When tetragonal AgAsMn3Te2 (#129) is calculated with r2SCAN+rVV10, the incompressibility is 27 GPa. We ran DFT-r2SCAN on orthorhombic LiCd2AuS4 (lithium cadmium gold sulfide) (#65) and found that its V/N is 19.9 Å^3/atom. We ran DFT-r2SCAN on cubic Cu2BeO4 (copper beryllium oxide) (#227) and found that its density is 5.47 g cm⁻³, its ΔE vs. competing phases is 108 meV per atom and its E_coh is 4.47 eV per atom. We ran DFT-r2SCAN on Mo4Ir5Ge (Cmcm) and found that its total magnetic moment per atom is 0.00 μB/atom. We ran r2SCAN+rVV10 on BiRuO4 (Pna21) and found that its density is 8.33 g cm⁻³ and its E_coh is 4.69 eV per atom. When orthorhombic Cr2Si (chromium silicide) (#59) is calculated with r2SCAN+rVV10, the density is 6.21 g cm⁻³, the E_coh is 4.26 eV per atom and the density of states at the Fermi level is 0.592 per eV per atom. When Li2Fe2Ru2O9 (Pbcn) is calculated with DFT-r2SCAN, the density is 5.26 g cm⁻³, the ΔE vs. competing phases is 26 meV per atom and the E_coh is 4.90 eV per atom. We ran DFT-r2SCAN on HfTa2Sn3 (C2/m) and found that its V/N is 21.0 Å^3/atom. We ran r2SCAN+rVV10 on monoclinic GaSbSe5Sn (#12) (NM calculation) and found that its heat of formation is -0.43 eV per atom. When rhombohedral BiSc2Se5 (bismuth scandium selenide) (#166) is calculated with r2SCAN+rVV10, the heat of formation is -1.24 eV per atom. We ran DFT-r2SCAN on orthorhombic LaIrS3 (lanthanum iridium sulfide) (#62) and found that its calculated smallest direct band-gap energy E_g,dir is 1.07 eV. When the (20-1) surface of monoclinic ScGaAl2O6 (scandium gallium aluminum oxide) (#8) is calculated with DFT-r2SCAN, the specific surface energy is 1.10 J m-2. We ran r2SCAN+rVV10 on Tl8PbInTe6 (I4/m) and found that its heat of formation is -0.37 eV per atom. We ran DFT-r2SCAN on tetragonal TaVO5 (tantalum vanadium oxide) (#85) and found that its heat of formation is -2.81 eV per atom. We ran DFT-r2SCAN on Ta3Be16C10 (P4/mmm) and found that its V/N is 7.7 Å^3/atom. We ran G0W0@r2SCAN on triclinic Mg3Al3N5 (magnesium aluminum nitride) (#1) (start: r²SCAN) and found that its lowest direct E_g^QP (G0W0 from r2SCAN) is 4.41 eV and its minimum direct gap minus fundamental gap from G0W0 on top of r2SCAN is 0.03 eV. When cubic Tl2SnCl6 (thallium tin chloride) (#225) is calculated with DFT-r2SCAN, the incompressibility is 18 GPa. When monoclinic AsSb (#10) is calculated with r2SCAN+rVV10, the heat of formation is 0.01 eV per atom. When NbAsS5 (P-1) is calculated with r2SCAN+rVV10, the density is 3.39 g cm⁻³, the ΔE vs. competing phases is 37 meV per atom and the E_coh is 4.18 eV per atom. We ran DFT-HSE06 on monoclinic Ag2CuF6 (silver copper fluoride) (#14) and found that its mean AM spin splitting at the HSE06 level is 0.054 eV. We ran DFT-r2SCAN on the (011) surface of monoclinic InMo3F12 (indium molybdenum fluoride) (#14) and found that its specific surface energy is 0.82 J m-2. We ran r2SCAN+rVV10 on orthorhombic Cu6InP3 (copper indium phosphide) (#25) and found that its heat of formation is -0.07 eV per atom. When the (111) surface of SrSnSe2 (P4/mmm) is calculated with r2SCAN+rVV10, the specific surface energy is 0.50 J m-2. We ran DFT-r2SCAN on monoclinic SrW2O7 (strontium tungsten oxide) (#14) and found that its heat of formation is -2.57 eV per atom.